ZrSn2Se4Te2 (P-3m1) by vdW-DF2 => energy of formation -0.52 eV/atom
Hf3Zr3PtSb2 (P-62m) by MS0 => energy of formation -0.82 eV/atom